orthorhombic PbCl₂ (100) covered by face-centered cubic Pt (100) was studied in r²SCAN+rVV10 (remark: this method failed a lab check: work of separation), where its work of separation equals 1.04 J m⁻².
tetragonal Pb₂ZrTiO₆ (110) [perovskite (100)] covered by mullite-type Bi₂Al₄O₉ (001) was studied in r²SCAN+rVV10, where its work of separation equals 1.01 J m⁻², its shortest interatomic distance across the interface equals 2.11 Å and its interface dipole (ID) equals -0.0631 eV.
Within r²SCAN+rVV10, Ta₂O₅ (110) with a V (110) overlayer (remark: this method failed a lab check: a work of adhesion's change between two substrates) is found to have a work of separation of 2.58 J m⁻², an effective work of adhesion min(W_sep, 2γ_metal) of 2.58 J m⁻² and a Young–Dupré contact angle of 96.7 degrees.
Fm-3m CaF2(110) on I4/mmm K2MgH4(001), fit 2 was studied in r²SCAN+rVV10, where its work of separation equals 0.310 J m⁻², its shortest interatomic distance across the interface equals 2.53 Å and its interface dipole (ID) equals 0.0415 eV.
orthorhombic Ca₂SnO₄ (010) covered by cubic ZnGa₂O₄ (111) was studied in r²SCAN+rVV10, where its work of separation equals 2.68 J m⁻², its shortest interatomic distance across the interface equals 1.76 Å and its interface dipole (ID) equals -0.0112 eV.
trigonal Se (101̄0) covered by trigonal CaI₂ (0001) was studied in r²SCAN+rVV10, where its work of separation equals 0.176 J m⁻², its shortest interatomic distance across the interface equals 3.63 Å and its interface dipole (ID) equals -0.0907 eV.
orthorhombic PtGe (011) covered by hexagonal Mg (0001) was studied in r²SCAN+rVV10, where its work of separation equals 1.74 J m⁻², its shortest interatomic distance across the interface equals 2.56 Å and its interfacial contact potential equals -1.03 eV.
cubic LaPd₃ (111) covered by hexagonal VB₂ (101̄1), lattice match 2 was studied in r²SCAN+rVV10, where its work of separation equals 2.55 J m⁻², its shortest interatomic distance across the interface equals 2.13 Å and its interfacial contact potential equals 1.06 eV.